DFT results

- AlF$_3$/α-AlF$_3$(01$\bar{1}$2) with one AlF$_3$ unit added, reaction Al(CF3COO)* + 2 F* → AlF2(CF3COO)(g) at the added Al atom (originally bonded to 5 F), A = 1.92 nm² per surface cell: RPBE//r²SCAN+rVV10 (remark: not checked against measurements; a state may be metastable) desorption energy of the etch product 1.42 eV
- fluorinated ($\bar{1}$11)-oriented slab of monoclinic HfO$_2$ with 18.3 × 10¹⁴ fluorine atoms per cm², reaction Hf(CH3CN)2* + 4 F* → Hf vacancy + HfF4(CH3CN)2(g) at a top Hf atom (originally bonded to 6 F; already out on the surface, 6.3 Å from its lattice site), after surface restructuring, in a cell of 1.31 nm²: r²SCAN+rVV10 (remark: not checked against measurements; the surface has many rebuilt forms, and lower ones may exist; the surface is metastable, as it has a lower form) desorption energy of the etch product 4.18 eV
- Ni(111) carrying one adatom, reaction Ni(HCOO)2* → Ni(HCOO)2(g) at the added Ni atom (originally bonded to 3 Ni), A = 1.30 nm² per surface cell: RPBE//r²SCAN+rVV10 (remark: not checked against measurements; a state may be metastable; another spin state is close in energy) desorption energy of the etch product 1.40 eV
- CaF$_2$ (111) surface, reaction Ca(NMe2)2* → Ca vacancy + Ca(NMe2)2(g) at a top Ca atom (originally bonded to 7 F), A = 1.52 nm² per surface cell: RPBE//r²SCAN+rVV10 (remark: not checked against measurements; a state may be metastable) desorption energy of the etch product 2.69 eV
- NiCl$_2$ (10$\bar{1}$4) surface, reaction Ni(NH2)2* → Ni vacancy + Ni(NH2)2(g) at a top Ni atom (originally bonded to 5 Cl), A = 1.44 nm² per surface cell: HSE06-D3(BJ)//r²SCAN+rVV10 (remark: not checked against measurements; another spin state is close in energy) desorption energy of the etch product 3.82 eV
- ScF3(100) at its fivefold site, reaction Sc(en)* + 3 F* → Sc vacancy + ScF3(en)(g) (en = ethylenediamine) at a top Sc atom (originally bonded to 5 F), 1.62 nm² cell: HSE06-D3(BJ)//r²SCAN+rVV10 (remark: not checked against measurements; includes a rearrangement of the surface; the vacancy's form may be peculiar to r2SCAN+rVV10) desorption energy of the etch product 6.16 eV
- SrF$_2$ (111) surface, reaction Sr(CF3COO)* + F* → Sr vacancy + SrF(CF3COO)(g) at a top Sr atom (originally bonded to 7 F), A = 1.29 nm² per surface cell: RPBE//r²SCAN+rVV10 (remark: not checked against measurements) desorption energy of the etch product 4.27 eV
- CuBr (110) surface, reaction Cu(acac)* → Cu vacancy + Cu(acac)(g) at a top Cu atom (originally bonded to 3 Br), A = 1.78 nm² per surface cell: RPBE//r²SCAN+rVV10 (remark: not checked against measurements; the whole slab distorted, so it may not be the real surface) desorption energy of the etch product 0.36 eV
- fluorinated anatase TiO$_2$(101) surface bearing 10.3 F per nm², reaction Ti(Me2amd)* + 3 F* → Ti vacancy + TiF3(Me2amd)(g) (Me2amd = N,N'-dimethylacetamidinate) at a top Ti atom (originally bonded to 4 O and 2 F), A = 1.16 nm² per surface cell: HSE06-D3(BJ)//r²SCAN+rVV10 (remark: not checked against measurements) desorption energy of the etch product 3.75 eV
- fluorinated (111) surface of cubic bixbyite In$_2$O$_3$, 3.4 F atoms/nm², reaction In(OiPr)3* → In vacancy + In(OiPr)3(g) at a top In atom (originally bonded to 3 O and 3 F), A = 1.78 nm² per surface cell: r²SCAN+rVV10 (remark: not checked against measurements; a state may be metastable) desorption energy of the etch product 7.44 eV
- β-ZrF4(-111), reaction Zr(NMe2)4* → Zr vacancy + Zr(NMe2)4(g) at a top Zr atom (originally bonded to 6 F), 1.80 nm² cell: RPBE//r²SCAN+rVV10 (remark: not checked against measurements; a state may be metastable) desorption energy of the etch product -0.47 eV
- CoF$_2$ (110) surface, reaction Co(hfac)* + F* → Co vacancy + CoF(hfac)(g) at a top Co atom (originally bonded to 5 F), A = 1.25 nm² per surface cell: HSE06-D3(BJ)//r²SCAN+rVV10 (remark: not checked against measurements) desorption energy of the etch product 3.94 eV
- ZnF$_2$ (110) surface, reaction Zn(N2H4)* + 2 F* → Zn vacancy + ZnF2(N2H4)(g) at a top Zn atom (originally bonded to 5 F), A = 1.65 nm² per surface cell: HSE06-D3(BJ)//r²SCAN+rVV10 (remark: not checked against measurements) desorption energy of the etch product 4.67 eV
- CoCl2(10-14) with one added CoCl2 unit, reaction Co(OCH3)2* → Co(OCH3)2(g) at the added Co atom (originally bonded to 4 Cl), 1.49 nm² cell: HSE06-D3(BJ)//r²SCAN+rVV10 (remark: not checked against measurements) desorption energy of the etch product 2.20 eV
- Sc$_2$O$_3$ (bixbyite), (111) surface, no adsorbates, reaction Sc(CF3COO)3* + 3 H* (on O) → Sc vacancy holding 3 H + Sc(CF3COO)3(g) at a top Sc atom (originally bonded to 5 O), A = 1.67 nm² per surface cell: r²SCAN+rVV10 (remark: not checked against measurements; a state may be metastable) desorption energy of the etch product 6.03 eV
- LaF$_3$ (0001) surface, reaction La(dmae)3* → La vacancy + La(dmae)3(g) (dmae = 2-dimethylaminoethoxide) at a top La atom (originally bonded to 9 F), A = 1.33 nm² per surface cell: rev-vdW-DF2//r²SCAN+rVV10 (remark: not checked against measurements; a state may be metastable; crowded by its periodic images) desorption energy of the etch product 5.70 eV